{"compound": "CH2CH2OH on Rh(111) with 3.0 preadsorbed CH2CHCH2 per nm²", "system": "in-plane cell area 1.01 nm²", "method": "optB88-vdW//rev-vdW-DF2", "remark": "the same calculation in rev-vdW-DF2 missed its lab check on clean surfaces", "ΔE_f (vs. CH4(g), H2O(g), H2(g)) [eV]": 1.71, "shift in adsorption energy vs. the clean surface (positive if weaker) [eV]": 0.37}
{"compound": "HfH(NH2)Cp adsorbed on Hf/N-terminated HfN(100)", "method": "rev-vdW-DF2", "remark": "this method missed its lab check", "formation energy (reference phases: Hf(s), CH4(g), NH3(g), H2(g)) [eV]": 1.89}
{"compound": "Ru(CH3C(O)CHC(CH2)O)(acac)2 adsorbed on Al/Ru-terminated RuAl(110)", "system": "acac: acetylacetonate", "method": "r2SCAN+rVV10//rev-vdW-DF2", "remark": "the same calculation in rev-vdW-DF2 missed its lab check; the slab's lower magnetic state isn't used", "formation energy (reference phases: Ru(s), CH4(g), H2O(g), H2(g)) [eV]": 14.66}
{"compound": "interstitial O in amorphous In-Ga oxide (In:Ga = 1:1)", "system": "at a site where it rests at charge 0 as a peroxide ion, with O bonded to In at 2.26 Å, In at 2.31 Å, In at 2.41 Å, and O bonded to In at 2.16 Å, In at 2.30 Å, Fermi level at the conduction band minimum, against ½O2", "method": "HSE06", "remark": "a learned potential made the glass; not checked against measurements, and a related check on crystals missed; one site in one model", "formation energy in charge state 0 [eV]": 1.06, "formation energy in charge state -2 [eV]": -1.13}